{"formula": "ordered Cd0.5Zn0.5Te0.25S0.75", "sg": "Cm", "xc": "HSE06 hybrid DFT", "theoretical band-gap energy [eV]": 1.28}
{"formula": "Fe3As", "sg": "P63/mmc", "case": "(0001) face, 4.2-Å-thick slab", "xc": "r2SCAN meta-GGA", "vacuum work function [eV]": 4.47}
{"formula": "PbSn5S6", "sg": "C2/m", "xc": "mBEEF", "atomic volume [Å³/atom]": 25.0}
{"formula": "LaMoN2", "sg": "P4/mmm", "xc": "GGA-PBEsol", "remark": "doubtful: it relaxed to a cell whose proportions differ from the given one's by over 8%", "N(E) within ~0.4 eV of EF [states/eV per atom]": 0.342, "shear modulus (VRH average) [GPa]": 123.2, "Hill-averaged Young's modulus [GPa]": 305.7, "VRH Poisson's ratio": 0.240, "polycrystalline longitudinal sound velocity [km s⁻¹]": 6.792, "S-wave velocity of the polycrystalline material [km s⁻¹]": 3.970}
{"formula": "Ba4TeI4", "sg": "C2/m", "xc": "HSEsol", "N(E) within ~0.2 eV of EF [states/eV per atom]": 0.360}
{"formula": "Sn2TiO4", "sg": "P42/mbc", "case": "substitutional silicon on the titanium site (SiTi), substitution level 1/4", "xc": "GGA-PBEsol", "energy of substitution [eV]": 1.71}
{"formula": "MgY2S3", "sg": "I4/mmm", "case": "(110) face, 10.7-Å-thick slab", "xc": "MACE-MPA-0 (machine-learned potential)", "surface energy σ [J m⁻²]": 0.45}
{"formula": "Rb2CdF4", "sg": "I4/mmm", "case": "(001) face, 20.7-Å-thick slab", "xc": "sX-LDA", "remark": "doubtful: it includes the strain energy of another functional's geometry", "surface energy σ [J m⁻²]": 0.26}
{"formula": "ZnGaNO", "sg": "Pmc21", "case": "(010) surface, 5.6 Å film", "xc": "r2SCAN meta-GGA", "theoretical band-gap energy [eV]": 1.92}
{"formula": "WSeTe", "sg": "Pmmn", "case": "sheet, 2-layer-thick film", "xc": "r²SCAN+rVV10", "electron affinity (EA) [eV]": 3.80}
{"formula": "Pt2CoNi4Al7", "sg": "Pm", "xc": "r2SCAN meta-GGA", "N(E) within ~0.4 eV of EF [states/eV per atom]": 0.389, "spin polarization near EF [%]": -7.98, "largest on-site spin moment [μ_B]": 1.027, "ΔE_mix vs. P2/m Pt2Ni5Al7 and P2/m Pt2Co5Al7 [meV atom⁻¹]": 3.944}
{"formula": "SrMg2PtSi", "sg": "I4mm", "case": "substitutional silver on the platinum site (AgPt), substitution level 1/5", "xc": "rMS-RPBEl", "remark": "doubtful: it includes the strain energy of another functional's geometry", "energy of substitution [eV]": 1.24}